Task: estimate the DFT-PBEsol result for the I_Te defect (site 9 of 9) in ordered ZnS₀.₁Te₀.₉ (Cm, monoclinic) (5.56% I) (remark: doubtful).
Answer: net spin magnetic moment per cell 0.123 μB and maximum atom-resolved spin moment 0.014 μB

Task: estimate the SCAN result for the Bi_Sr defect (12-fold site) in Ruddlesden–Popper Ti₂Sr₃O₇ (I4/mmm, tetragonal) (1 in 6) (remark: doubtful: the moment doesn't fit the electron count, so bands are partly filled on this k-mesh).
Answer: net spin magnetic moment per cell 0.749 μB and maximum atom-resolved spin moment 0.180 μB

Task: estimate the TASK result for Ca substituting for Li in ferroelectric LiTaO3 (R3c) (1 in 8) (remark: doubtful).
Answer: net spin magnetic moment per cell 0.258 μB and maximum atom-resolved spin moment 0.068 μB

Task: estimate the vdW-DF2 result for the Sn_Sb defect (site 2 of 4) in Al₂In₃PSb₄ (R3m, rhombohedral) (1 in 16) (remark: doubtful: the moment doesn't fit the electron count, so bands are partly filled on this k-mesh).
Answer: net spin magnetic moment per cell 0.612 μB and maximum atom-resolved spin moment 0.098 μB

Task: estimate the DFT-r2SCAN result for the Se_Br defect in SrKBr₃ (R3̄, rhombohedral) (16.7% Se).
Answer: net spin magnetic moment per cell 1 μB and maximum atom-resolved spin moment 0.769 μB

Task: estimate the MS-B86bl result for a neutral Rb vacancy (site 1 of 3) in FrRb3Se2 (P-4m2) (24-atom cell).
Answer: net spin magnetic moment per cell 0.994 μB and maximum atom-resolved spin moment 0.098 μB

Q: What does r2SCAN+SOC give for the Ti_Cd defect in wurtzite CdSe (25% Ti)?
A: The net spin magnetic moment per cell is 1.978 μB, the maximum atom-resolved spin moment is 1.604 μB and the maximum magnitude of the site-projected orbital moment is 0.027 μB.

Q: What does DFT-r2SCAN give for the Vac_O[0] defect (site 2 of 2) in VCa₂O₃ (Immm, orthorhombic) (36-atom cell)?
A: The net spin magnetic moment per cell is 0.000 μB and the maximum atom-resolved spin moment is 2.377 μB.

Q: What does TASK give for the V_Al[0] defect (site 3 of 5) in ordered In₀.₁₂₅Al₀.₈₇₅N (Cm, monoclinic) (32-atom cell)?
A: The net spin magnetic moment per cell is 3 μB and the maximum atom-resolved spin moment is 0.305 μB.

Q: What does HSE06+D3(BJ) give for the Bi_Te defect (site 2 of 3) in Pt₂Ti₂Se₅Te₃ (P3m1, trigonal) (1 in 9)?
A: The net spin magnetic moment per cell is 0.570 μB and the maximum atom-resolved spin moment is 0.234 μB.

Q: What does DFT-r2SCAN give for the V_Mn[0] defect in IrMn₃Nb₂ (P6₃/mmc, hexagonal) (36-atom cell) (remark: doubtful: the moment doesn't fit the electron count, so bands are partly filled on this k-mesh)?
A: The net spin magnetic moment per cell is 14.14 μB and the maximum atom-resolved spin moment is 2.829 μB.

Task: estimate the DFT-PBEsol result for the Bᵢ[0] defect in AlGaBAs₃ (Cm, monoclinic) (36-atom cell) (remark: doubtful).
Answer: net spin magnetic moment per cell 0.305 μB and maximum atom-resolved spin moment 0.027 μB

Q: What does PBEsol+D3 give for Ge substituting for Al (site 1 of 2) in Ga3Al2BAs6 (P3m1) (1 in 6) (remark: doubtful)?
A: The net spin magnetic moment per cell is 0.314 μB and the maximum atom-resolved spin moment is 0.050 μB.

Q: What does DFT (LDA) give for the Ti_V defect (site 1 of 3) in GaV₃O₈ (Cm, monoclinic) (11.1% Ti)?
A: The net spin magnetic moment per cell is 4.935 μB and the maximum atom-resolved spin moment is 0.902 μB.

Task: estimate the r2SCAN-L result for the Sb_P defect in VCsP₂S₇ (C2, monoclinic) (1 in 6).
Answer: net spin magnetic moment per cell 4.001 μB and maximum atom-resolved spin moment 1.789 μB

Task: estimate the DFT-PBEsol result for the Vac_Pt[0] defect (site 1 of 5) in Pt₁₄MoV (P4/mmm, tetragonal) (32-atom cell) (remark: doubtful).
Answer: net spin magnetic moment per cell 0.000 μB

Q: What does r2SCAN+rVV10 give for the Nb_Cr defect in CrCoO₄ (C2/c, monoclinic) (1 in 6)?
A: The net spin magnetic moment per cell is 19 μB and the maximum atom-resolved spin moment is 2.704 μB.

Task: estimate the DFT-r2SCAN result for the Sn_P defect in ZnAgPO₄ (I4̄, tetragonal) (1 in 5).
Answer: net spin magnetic moment per cell 1 μB and maximum atom-resolved spin moment 0.127 μB

Task: estimate the vdW-DF-C09 result for the P_O defect in AgRbO₂ (Cmcm, orthorhombic) (1 in 16).
Answer: net spin magnetic moment per cell 1 μB and maximum atom-resolved spin moment 0.677 μB

Task: estimate the rVV10 result for Cl substituting for O (site 3 of 4) in Ag2CuAsO4 (P1) (1 in 16) (remark: doubtful).
Answer: net spin magnetic moment per cell 0.185 μB and maximum atom-resolved spin moment 0.100 μB

Task: estimate the DFT-PBEsol result for the V_N[0] defect (next to 1 Al, 2 Ga and 1 Sc) in Al₂Ga₃Sc₃N₈ (P4̄, tetragonal) (32-atom cell) (remark: doubtful: the moment doesn't fit the electron count, so bands are partly filled on this k-mesh).
Answer: net spin magnetic moment per cell 0.502 μB and maximum atom-resolved spin moment 0.054 μB

Q: What does TM give for the Br_Te defect (site 6 of 7) in VMo₃SeTe₇ (P3m1, trigonal) (1 in 21)?
A: The net spin magnetic moment per cell is 1.962 μB and the maximum atom-resolved spin moment is 0.682 μB.

Task: estimate the r2SCAN+rVV10 result for Mn substituting for Co in Fe2Co (I4/mmm) (1 in 9) (remark: doubtful).
Answer: net spin magnetic moment per cell 66.53 μB

Q: What does GAM give for the Re_Zn defect in ZnAg₂SiO₄ (Pc, monoclinic) (1 in 4)?
A: The net spin magnetic moment per cell is 3 μB and the maximum atom-resolved spin moment is 2.240 μB.